Computed values

[r²SCAN] aluminum niobium oxide AlNbO₄ [Cmmm, #65]: effective mass of electrons = 0.90 m0
[GGA-PBEsol] Ge2NPO [Cc], +2.4% biaxial strain in the (001) plane: effective mass of electrons = 0.27 m0
[GFN1-xTB (tight binding)] GeSiC2 [P-4m2]: effective mass of electrons = 0.38 m0
[GGA-PBE] sodium lanthanum hafnium oxide NaLaHf₂O₆ [P4/mmm, #123], at 9 GPa (remark: doubtful): effective mass of electrons = 1.12 m0